Calculated properties

Compound & Space group & Case & Method & Result \\
\hline
rhombohedral Sc$_2$GeTe & R$\bar{3}$m & neutral Sc antisite on the Ge site, 28-site supercell & HSE12s & DOS within ~0.4 eV of E$_F$ 0.391 states/eV per atom \\
monoclinic Co$_7$MnIr$_4$W$_4$ & Cm & closely spaced dopants & PBEsol & DOS within ~0.4 eV of E$_F$ 0.824 states/eV per atom; spin polarization near the Fermi level 0.03 %; total spin moment per cell 1.613 μB; max. atomic spin moment m$_s$ 0.312 μB \\
monoclinic TiHf$_2$N$_2$ & C2/m & - & LDA & DOS within ~0.4 eV of E$_F$ 0.447 states/eV per atom \\
tetragonal Ta$_5$Ti$_2$ & I4/mmm & neutral Ta monovacancy (next to 8 Ta), 35-site supercell & HSE06 & DOS within ~0.4 eV of E$_F$ 1.048 states/eV per atom \\
tetragonal GaPd$_2$LaMg & I$\bar{4}$m2 & Si on the Ga site, substitution level 1/5 & r2SCAN & DOS within ~0.4 eV of E$_F$ 0.572 states/eV per atom \\
rhombohedral Al$_2$Mo$_5$Ti & R$\bar{3}$m & - & HISS & DOS within ~0.4 eV of E$_F$ 0.850 states/eV per atom \\
Sc3AlN2 & P63/mmc & O substituting for N, 1 in 16 & r2SCAN & DOS within ~0.4 eV of E$_F$ 0.324 states/eV per atom \\
rhombohedral PdPt$_2$Si$_4$ & R$\bar{3}$m & Au on the Pt site, substitution level 1/8 & optB86b-vdW & DOS within ~0.4 eV of E$_F$ 0.317 states/eV per atom \\